Calculated properties

optB86b-vdW run on α-LiN₃, (010) slab, film thickness 8.2 Å finished: ionization potential = 5.95 eV
rev-vdW-DF2 run on BiSbTe₃ (#160), free-standing 2D crystal, 3L (remark: doubtful) finished: ionization potential = 5.09 eV
vdW-DF3-opt2 run on LaYCu2O4 (P-3m1), (11-20) surface, 7.3 Å film finished: ionization potential = 4.09 eV
HISS run on MgNiO3 (R-3), (0001) surface, 4.5 Å film finished: ionization potential = 6.32 eV
rev-vdW-DF2 run on powellite (CaMoO₄), (001) slab, film thickness 8.5 Å finished: ionization potential = 7.61 eV
DFT-r2SCAN run on PbSnS₂ (#12), (010) slab, film thickness 4.1 Å finished: ionization potential = 4.99 eV
vdW-DF3-opt1 run on CsBF₄ (#62), (001) slab, film thickness 11.5 Å finished: ionization potential = 8.57 eV
SCAN run on Pb2Sn2S3Se (P4mm), (110) surface, 14.7 Å film finished: ionization potential = 4.16 eV
r2SCAN+D3(BJ) run on In₆Ga₂TeSe₇, Cd_In (site 3 of 6) in a sheet, 1 in every 12 substituted finished: ionization potential = 5.93 eV
HISS run on C₃NH₅Br (#2), free-standing 2D crystal, 1 ML finished: ionization potential = 8.04 eV
DFT-r2SCAN run on Sc3AuO6 (P-1), (100) surface, 6.4 Å film finished: ionization potential = 6.14 eV
DFT-PBEsol run on BeAg2SnTe4 (I-42m), (100) surface, 6.1 Å film finished: ionization potential = 4.98 eV